Simulation summary

At the DFT-LDA level, the (010) surface of InGa4P5 in Cm (7.8 Å film) (remark: doubtful: it includes the strain energy of another functional's geometry) shows a surface energy of 0.91 J/m².

According to GGA-PBEsol, L11 CuNi (10-10) (3.6 Å film) has a surface energy of 2.32 J/m².

As measured, Pd (fcc, Fm-3m) has a mean surface energy of 2.1 J/m². At the PW91 level, the (10-10) surface of hcp Pd in P63/mmc (4.7 Å film) (remark: doubtful: it includes the strain energy of another functional's geometry) shows a surface energy of 1.30 J/m².

According to r2SCAN meta-GGA, V2Nb3TaC6 (100) in C2/m, no. 12 (13.8 Å film) has a surface energy of 3.10 J/m².

At the GGA-PBEsol level, Ge2SeTe (010) in Cm, no. 8 (6.1 Å film) shows a surface energy of 0.45 J/m².

At the r2SCAN meta-GGA level, PdPtSi2 (010) in Pmn21, no. 31 (11.1 Å film) shows a surface energy of 1.65 J/m².

At the DFT-LDA level, AlSc2N3 (100) in Cmc21, no. 36 (5.3 Å film) (remark: doubtful: it includes the strain energy of another functional's geometry) shows a surface energy of 1.79 J/m².

According to MACE-MPA-0 (machine-learned potential), the (10-10) surface of VN in P63/mmc (4.8 Å film) has a surface energy of 1.13 J/m².

According to GGA-PBE, ZnCd (11-20) in P-6m2, no. 187 (5.8 Å film) has a surface energy of 0.37 J/m².

According to DFT-LDA, the (100) surface of TiNiGe in Pnma (9.2 Å film) has a surface energy of 2.67 J/m².

According to PW91, MoW2Si6 (001) in C222, no. 21 (19.8 Å film) (remark: doubtful: it includes the strain energy of another functional's geometry) has a surface energy of 1.90 J/m².

According to WC, MgPbSe2 (11-20) in R-3m, no. 166 (8.1 Å film) (remark: doubtful: it includes the strain energy of another functional's geometry) has a surface energy of 0.59 J/m².

When SiC (hexagonal, P63mc) is measured, the mean surface energy is 3 J/m². At the non-SCC DFTB (tight binding) level, the (10-10) surface of SiC in P63/mmc (12.4 Å film) shows a surface energy of 1.43 J/m².

According to GGA-PBEsol, orthorhombic PdGe (010) (7.1 Å film) has a surface energy of 1.38 J/m².

According to MACE-MPA-0 (machine-learned potential), ZrHfO4 (010) in Pc, no. 7 (10.5 Å film) has a surface energy of 0.95 J/m².

According to Stillinger-Weber (force field), zinc-blende HgTe (110) (11.6 Å film) has a surface energy of 0.42 J/m².